Zr$_{3}$Si$_{2}$Ge (C2/c) was studied in LDA (remark: doubtful: it includes the strain energy of another functional's geometry), where its enthalpy of mixing ΔH$_{mix}$ from the Cmcm end members ZrSi and ZrGe equals 7.373 meV/atom.